DFT results

| Compound | System | Functional | Remark | Reaction energy of the ligand's uptake [eV] |
|---|---|---|---|---|
| fluorinated α-Al2O3(0001), with 15.3 F per nm² | reaction Al(Me2amd)2* + F* + H(Me2amd)(g) → Al(Me2amd)3* + HF(g) (Me2amd = N,N'-dimethylacetamidinate) at a top Al atom (originally bonded to 3 O and 3 F), 1.37 nm² cell | r2SCAN+rVV10 | not checked against measurements; a state may be metastable | 2.04 |